DFT results

Crystal, Symmetry, System, Theory, Result
Hf₅Al₁₁, P4mm, "neutral V_Al (site 4 of 7), 32-site supercell", r²SCAN+D3(BJ), density of states within about 0.4 eV of the Fermi level 0.363 states/eV per atom
Ca₂TiPd₃Sb₄, C222, "Sn_Sb (site 1 of 3), 1-in-12 replacement", PBEsol, density of states within about 0.4 eV of the Fermi level 0.478 states/eV per atom; spin polarisation near the Fermi level 4.81 %; largest spin moment on one atom 0.158 μB
Hf₄NbMoN₆, Amm2, -, r2SCAN, density of states within about 0.4 eV of the Fermi level 0.302 states/eV per atom
Sc₂ZnAl₃, Pmm2, "neutral V_Zn, 36-site supercell", TM, density of states within about 0.4 eV of the Fermi level 0.544 states/eV per atom
Ni₂AgAl₃, P3m1, "neutral Ni_Ag, 24-site supercell", mBEEF, density of states within about 0.4 eV of the Fermi level 0.491 states/eV per atom
Ba₂CaAu, P4/mmm, "neutral V_Ca, 32-site supercell", r2SCAN, density of states within about 0.4 eV of the Fermi level 1.011 states/eV per atom
Fe₆Co₅NiPt₂, Amm2, -, EV93, density of states within about 0.4 eV of the Fermi level 0.818 states/eV per atom; spin polarisation near the Fermi level -62.38 %; largest spin moment on one atom 2.826 μB
MoVSe₂Te₂, P6̄m2, "Sb_V, 1-in-4 replacement", r²SCAN+D3(BJ), density of states within about 0.4 eV of the Fermi level 0.337 states/eV per atom; spin polarisation near the Fermi level 9.46 %; net spin moment of the cell 3.525 μB; largest spin moment on one atom 1.389 μB